formula & space group & system & functional & remark & result & experiment \\
\hline
MnAu₄ & I4/m, tetragonal & - & r2SCAN & - & density of electronic states g(E) within roughly 0.2 eV on either side of the Fermi level 0.283 states/eV per atom; spin polarisation in the vicinity of the Fermi level -5.26 %; largest on-site spin moment 4.168 Bohr magnetons & ordered moment = 4.15 μB (for Mn, ordered alloy) \\
SnNbVS₆ & Cm, monoclinic & - & rev-vdW-DF2 & - & density of electronic states g(E) within roughly 0.2 eV on either side of the Fermi level 0.467 states/eV per atom; spin polarisation in the vicinity of the Fermi level 10.61 %; largest on-site spin moment 0.661 Bohr magnetons & - \\
rhombohedral Bi (0001) surface & R3̄m, rhombohedral & 15.5 Å film & r2SCAN & - & density of electronic states g(E) within roughly 0.2 eV on either side of the Fermi level 0.099 states/eV per atom & - \\
Ni₂GeSi (010) surface & Pmc2₁, orthorhombic & 17.2 Å film & LDA & - & density of electronic states g(E) within roughly 0.2 eV on either side of the Fermi level 0.438 states/eV per atom & - \\
RuNiAl₂ (110) surface & P4/mmm, tetragonal & 10.5 Å film & PBE & - & density of electronic states g(E) within roughly 0.2 eV on either side of the Fermi level 0.523 states/eV per atom & - \\
WGeSi & I4mm, tetragonal & - & rSCAN & - & density of electronic states g(E) within roughly 0.2 eV on either side of the Fermi level 0.111 states/eV per atom & - \\
LiMg₂ (0001) surface & P6₃/mmc, hexagonal & 15.1 Å film & PBE & doubtful & density of electronic states g(E) within roughly 0.2 eV on either side of the Fermi level 0.494 states/eV per atom & - \\
fluorite-type AuGa₂ (111) surface & - & 10.5 Å film & PBEsol & - & density of electronic states g(E) within roughly 0.2 eV on either side of the Fermi level 0.439 states/eV per atom & - \\